Sc7In8NbF48 (space group R-3) by PBE0 → computed VBM–CBM gap 3.01 eV
Ba2MgO3 (space group C2/c) by G₀W₀@r²SCAN, before the exciton → computed G₀W₀ quasiparticle gap (excitonic effects neglected) 5.77 eV
ZnZr8N4 (space group I4/m), interstitial He by r2SCAN meta-GGA → binding energy of a single interstitial He atom -2.36 eV, excess volume of the cell with one added He atom over the pristine cell 5.5 Å^3, change in total magnetic moment of the cell on adding one He atom 0.00 μB
MgZn2S3 (space group Cmc21) by HSE06+D3 → magnetic moment 0.00 μB/atom
Ag7Cd4InGe4S16 (space group P1) by r2SCAN meta-GGA → D_calc 4.72 g/cm^3, energy relative to the most stable decomposition products 50 meV per atom, E_coh per atom 3.23 eV per atom
AgCu8B8C31N32 (space group Cm) by r²SCANh (remark: the magnetic order is undecided) → largest atom-resolved magnetic moment 1.06 μB, magnetic polarization J 0.01 T
Ba8Ta7ReO16N8 (space group P4mm) by r2SCAN meta-GGA → ΔEf -2.50 eV per atom
Fe13Co3 (space group P4/mmm), (110) surface by r2SCAN meta-GGA → surface energy 2.62 J m⁻²
LiTaWO6 (space group R3) by r²SCAN+rVV10 → D_calc 7.55 g/cm^3, energy relative to the most stable decomposition products 32 meV per atom, E_coh per atom 6.61 eV per atom
CaSnF6 (space group Fm-3m) by r²SCAN+rVV10 → D_calc 3.06 g/cm^3, energy relative to the most stable decomposition products 15 meV per atom, E_coh per atom 4.68 eV per atom
chalcopyrite CuAlSe2 (space group I-42d) by r²SCAN+rVV10 → (001) surface energy (lowest-energy termination) 0.71 J m⁻², work function of the most stable (001) termination 5.26 eV
ZrPd8 (space group I4/mmm) by r2SCAN meta-GGA → magnetic moment 0.00 μB/atom
Ca7PdF16 (space group R-3m), (0001) surface by r2SCAN meta-GGA → surface energy 0.43 J m⁻²
bismuth diselenide (space group C2/m) by HSE06 hybrid DFT → computed direct gap Eg^dir 1.22 eV, computed electronic band gap Eg with SOC included 0.65 eV
Ag2BiO3 (space group Pnn2) by r²SCAN+rVV10 → incompressibility 111 GPa
CsNaSe (space group P4/nmm) by r²SCAN+rVV10 → ΔEf -1.34 eV per atom